Computed values

PtIn2 in Fm-3m by PBEsol => ΔHf -0.48 eV atom⁻¹
ilmenite-type LiNbO3 in R-3, +2.4% biaxial strain in the (10-10) plane by PBEsol (remark: doubtful) => conduction-band effective mass 1.83 m_e